Calculated properties

transition-state theory on rev-vdW-DF2//r2SCAN+rVV10 gives the reaction OH* + Hhfac → hfac* + H2O (Hhfac = hexafluoroacetylacetone (enol)) on methylated amorphous SiO2 with 2.8 × 10¹⁴ Si-CH3/cm² and 1.4 × 10¹⁴ OH/cm² (SiOCH model) (1.45 nm² supercell, gas pressure 10 Pa) (remark: this method missed its lab check on sticking probabilities; one patch of a glass that a learned potential made; the slab may have a lower form) a common logarithm of the net per-site reaction rate in s⁻¹ at 150 °C, competition from other reactions ignored of -8.1, a common logarithm of the net per-site reaction rate in s⁻¹ at 250 °C, competition from other reactions ignored of -6.9, a common logarithm of the net per-site reaction rate in s⁻¹ at 350 °C, competition from other reactions ignored of -6.0 and a common logarithm of the net per-site reaction rate in s⁻¹ at 450 °C, competition from other reactions ignored of -5.4.